First-principles data

3R-TaS2; r2SCAN+rVV10; G 32 GPa; Young's modulus 81 GPa
Chevrel LiMo6Se8; r2SCAN; G 11 GPa; Young's modulus 30 GPa
Ca2PrRh (space group Pnma); r2SCAN; G 18 GPa; Young's modulus 46 GPa
Mn6Co5Ge (space group P3m1); r2SCAN; G 98 GPa; Young's modulus 243 GPa
Ag2CdSnTe2Se2 (space group Fmm2); r2SCAN+rVV10; G 12 GPa; Young's modulus 33 GPa
Pb2Bi2O2S3 (space group C2/m); r2SCAN+rVV10; G 24 GPa; Young's modulus 63 GPa
Sb8Te9 (space group R-3m); r2SCAN+D4; G 19 GPa; Young's modulus 48 GPa
Sr2CeO4 (space group Pbam); r2SCAN; G 50 GPa; Young's modulus 129 GPa
HfFeAl (space group Cmcm); r2SCAN; G 91 GPa; Young's modulus 221 GPa
double perovskite NaLa2RuO6; r2SCAN; G 55 GPa; Young's modulus 143 GPa
Ti3Mo13 (space group Amm2); r2SCAN+rVV10; G 107 GPa; Young's modulus 280 GPa
CoNi (space group R-3m); r2SCAN; G 99 GPa; Young's modulus 260 GPa; vs experiment: CoNi (fcc, Fm-3m): shear modulus = 69.6 GPa, Young's modulus = 183.4 GPa (tensile test)
Na6MgCl8 (space group Fm-3m); r2SCAN; G 15 GPa; Young's modulus 37 GPa
CeOs4B4 (space group P4_2/n); r2SCAN; G 132 GPa; Young's modulus 341 GPa
Li2NiTi4O4(PO4)4 (space group P-1); r2SCAN+U; G 66 GPa; Young's modulus 167 GPa
Sc11Ge10 (space group I4/mmm); r2SCAN; G 57 GPa; Young's modulus 142 GPa